According to ωB97X-D3(BJ), the association complex formed by WH(O)Cl₃ and BH₃ in the gas phase before they exchange ligands to yield WH₂(O)Cl₂ and BH₂Cl (S = 0) has a boron–chlorine distance for the bond that the reaction forms of 3.38 Å and a Mayer bond order for the boron–chlorine bond established in the course of the reaction of 0.00.
At the ωB97X-D3(BJ) level, the SnH₃Cl + BH₃ → SnH₄ + BH₂Cl TS (ligand exchange, gas phase) (singlet-state reaction) shows a B-Cl distance (forming bond) of 1.99 Å and a MBO(B···Cl) for the bond being formed of 0.74.
According to ωB97X-D3(BJ), the gas-phase reaction BBr₂Cl + HCl → BBrCl₂ + HBr has a newly formed B–Cl bond distance in product 1 of 1.74 Å, a B–Cl Mayer bond order in the first product (new bond) of 1.34, a q_Hirshfeld(B) in product 1 of 0.14 e, a r(H–Br) for the bond formed in the second product of 1.42 Å and a MBO of the newly formed H–Br bond in product 2 of 0.99.
According to ωB97X-D3(BJ), gaseous BCl2(NC4H8) (name: dichloro(pyrrolidino)borane) has a distance from the boron centre to a ligand chlorine atom of 1.770 Å, a B–N distance of 1.381 Å, an angle Cl-B-Cl of 118 deg and an angle between the B–Cl and B–N bonds of 121 deg.
At the ωB97X-D3(BJ) level, the gas-phase addition of BCl₃ to OsO₄ to form OsO₃(BCl₂O)Cl shows a B···Cl separation in the product after cleavage of this bond of 3.26 Å, a B–Cl Mayer bond order in the product (broken bond) of 0.00, a d(Os–Cl) of the new bond in the product of 2.31 Å, a MBO of the newly formed Os–Cl bond in the product of 0.95, a d(B–O) of the new bond in the product of 1.34 Å and a MBO of the newly formed B–O bond in the product of 1.33.
According to ωB97X-D3(BJ), an intermediate of the gas-phase ligand exchange Ti(N(CH3)2)2Cl2 + BH3 → TiH(N(CH3)2)2Cl + BH2Cl (singlet, with both the reactant and the product bonds) has a boron–chlorine distance for the bond that the reaction forms of 1.92 Å and a Mayer bond order for the boron–chlorine bond established in the course of the reaction of 0.81.